Computed values

Within LDA, a substitutional titanium impurity at the tungsten site (TiW) (site 2 of 2) in ordered W0.5Mo0.5N in P3m1 (1 in 8) is found to have a density of states within about 0.4 eV of the Fermi level of 0.422 states/eV per atom.